Computed values

1. SiO2(101) (α-cristobalite, 4.9 single silanols/nm²), reaction O-H* + In(acac)3 → O-In(acac)2* + Hacac (first ligand exchange), cell area 1.63 nm²: HSE06-D3(BJ)//r2SCAN+rVV10 (remark: r2SCAN+rVV10 missed its lab check on barriers; a higher saddle may lie on the way) forward barrier from the adsorbed state 0.37 eV, energy of the transition state with respect to the infinitely separated reactants -1.21 eV, ΔE‡_rev (adsorbed products → TS) 0.29 eV, effective barrier with desorption included (largest climb from any state to a later one along the reaction path) 0.90 eV
2. half-SH, half-H terminated Ge(100)-(2×1) surface (one of each per dimer, every SH on the same side of the row), etch step (*Ge)2(*GeH)Ge(SH) + H2O(g) → (*Ge)2Ge(OH)(SH) + *GeH2 (H2O breaking the Ge-Ge dimer bond), starting bond lengths at the Ge site: S 2.26, Ge 2.45, Ge 2.46, Ge 2.50 Å, 1.28 nm² cell: ωB97M-V//r2SCAN+rVV10 (remark: r2SCAN+rVV10 missed its lab check on barriers) activation energy E_a, referenced to the adsorbed state 1.39 eV, E_TS relative to the separated reactants 1.02 eV, transition-state energy relative to the final state, E_TS − E_FS 1.18 eV